Simulation summary

Zr2TiPd4Sb4 (I-42m) by LDA (remark: doubtful: it includes the strain energy of another functional's geometry) -> energy of mixing from Zr3Pd4Sb4 and Ti3Pd4Sb4 in the I-42m structure 5.490 meV/atom